Q: What does HSE06 hybrid DFT give for Hf substituting for Zr (site 3 of 3) in ZrNbCN (P3m1) (1 in 12)?
A: The substitution energy is 0.03 eV.

Q: What does MACE-MPA-0 (machine-learned potential) give for the (10-10) face of magnesium yttrium nickel silicide (MgYNi2Si2) (P-3m1, no. 164) (7.0 Å film)?
A: The surface energy is 1.82 J/m².

Q: What does r2SCAN+SOC give for the (100) surface of Pt2Al (Pnma) (5.4 Å film) (remark: doubtful: the cells may differ in a second way, such as a distortion that only some of them made, so their differences needn't come from the stated change)?
A: The work function is 4.69 eV.

Q: What does MACE-MPA-0 (machine-learned potential) give for the (100) surface of LaRhNiSi2 (P4/nmm) (8.2 Å film)?
A: The surface energy is 1.32 J/m².

Q: What does HSE06 hybrid DFT give for indium gallium nitride (In2GaN3) (R3, no. 146)?
A: The calculated widest gap near the Fermi level is 1.230 eV and the calculated gap between filled and empty levels is 1.230 eV.

Q: What does HSE12s give for In3Au4Sb3Bi2 (Cm)?
A: The density of states within about 0.4 eV of the Fermi level is 0.315 states/eV per atom.

Q: What does SCAN give for Y3Zn2Ag (P-3m1)?
A: The density of states within about 0.4 eV of the Fermi level is 0.733 states/eV per atom.

Task: estimate the DFT (PBEsol) result for a neutral Fe antisite on the Pt site (next to 6 Fe, 2 Ni and 4 Pt) in Fe5Pt6Ni intermetallic (Cmmm, no. 65) (36-atom cell, from the pure elements).
Answer: formation energy 0.58 eV

Task: estimate the HSE06 hybrid DFT result for gallium aluminum nitride (GaAl4N5) (I4/m, no. 87).
Answer: volume 8.4 Å³ per atom

Task: estimate the HSE06 hybrid DFT result for a neutral Ta monovacancy (site 2 of 5) in Ta14WMo intermetallic (P4/mmm, no. 123) (32-atom cell).
Answer: density of states within about 0.4 eV of the Fermi level 0.945 states/eV per atom

Q: What does r2SCAN+D3(BJ) give for Hf2VTe6 (C2/m) (remark: doubtful: it includes the strain energy of another functional's geometry)?
A: The formation energy is -0.71 eV per atom.

Q: What does DFT-LDA give for a neutral In monovacancy in indium copper manganese sulfide (In2CuMnS4) (I-42m, no. 121) (32-atom cell, from the pure elements) (remark: doubtful: it includes the strain energy of another functional's geometry)?
A: The formation energy is 0.18 eV.